First-principles data

freestanding (101)-oriented Hf<sub>0.5</sub>Zr<sub>0.5</sub>O<sub>2</sub> thin film 8 cation layers thick, cut from the ferroelectric orthorhombic Pca2_1 phase, polar axis c, Hf and Zr in alternate planes, with 1 × (3 O replaced by 2 N) on each face per 37 Å² cell, faces named by its polarization as cut by r2SCAN+rVV10 (remark: not checked against measurements; the film left that phase as it relaxed, and what it became depends on the search) -> average bond length of μ4-N in the interior of the film 2.15 Å, mean Bader charge, N with CN = 4 (cations), inside the film -1.66 e